Calculated properties

When ZrRuNiSi2 (100) in I-4m2, No. 119 (7.7 Å thin film) is calculated with PBE, the E_vac − E_F is 4.5 eV.
When Hf2GaSi (100) in Pmn2_1, No. 31 (7.4 Å thin film) is calculated with PBE, the E_vac − E_F is 4.0 eV.
When a sheet of NbS2 in P63mc (2 layers) is calculated with PBEsol, the E_vac − E_F is 5.4 eV.
When CsCl-type AlPd (110) (4.3 Å thin film) is calculated with PBE, the E_vac − E_F is 4.8 eV.
When a (001) film of MoSi2 (about 8 Å thick, with As for the outermost Si) is calculated with PBEsol, the E_vac − E_F is 4.8 eV.
We ran PBEsol on RuIrGaAl (110) in P4mm, No. 99 (4.2 Å thin film) and found that its E_vac − E_F is 4.8 eV.
We ran PBE on NiAg (110) in Pm-3m, No. 221 (8.5 Å thin film) and found that its E_vac − E_F is 4.5 eV.
When the (111) surface of Cu in Fm-3m (10.5 Å film) is calculated with LDA, the E_vac − E_F is 5.2 eV. Experiment gives the (111) surface of Cu (Fm-3m) a work function of 4.76 eV ((111) face, photoelectric).
We ran PBE+rVV10L on the (0001) surface of NbGe2 in P6222 (4.5 Å film) and found that its E_vac − E_F is 4.3 eV.
When the (10-10) surface of VMoAs2 in P-3m1 (8.6 Å film) is calculated with PBE, the E_vac − E_F is 4.6 eV.
We ran PBE on MoN (11-20) in P6_3/mmc, No. 194 (4.2 Å thin film) and found that its E_vac − E_F is 3.9 eV. When MoN (phase not stated) is measured, the work function is 5.33 eV (capacitor top electrode material).
When CoFe (010) in Cmme, No. 67 (8.1 Å thin film) is calculated with PBE, the E_vac − E_F is 4.8 eV.
We ran PBEsol on WMoSi4 (100) in C2/m, No. 12 (15.7 Å thin film) and found that its E_vac − E_F is 4.5 eV.
We ran RPBE on Ti2N (001) in I4_1/amd, No. 141 (8.7 Å thin film) and found that its E_vac − E_F is 3.4 eV.
When a neutral hafnium-site vacancy (site 4 of 4) in a sheet of Hf6Ta2TeSSe14 (24-atom supercell) is calculated with PBEsol, the E_vac − E_F is 5.8 eV.
We ran LDA on a free-standing 2D crystal of WMoO6 in Amm2, No. 38 (2-layer slab) (remark: doubtful) and found that its E_vac − E_F is 8.3 eV.